compound & space group & case & theory & strain-induced change in total energy [meV atom⁻¹] & σ_uniaxial (tensile > 0) [GPa] \\
\hline
HfTi2V2N5 & #166 & +1.6% strain along [0001], no Poisson relaxation & PET-OMat-S (machine-learned potential) & 3.172 & 6.452 \\